| compound | case | method | net spin on the atom (in its Voronoi cell) [electrons] |
|---|---|---|---|
| m-HfO₂ | complex of a lutetium-on-hafnium substitution and a fluorine-on-oxygen substitution (Lu_Hf–F_O), charge +1, spin 1/2, on the O site with 3 Hf at a mean 2.08 Å, about C1 symmetry, nucleus: Lu with 6 O at 2.14 to 2.38 Å and 1 F at 2.22 Å, part of the defect, 2.38 Å from the atom with the most spin | PBEsol on HSE06 geometries | 0.010 |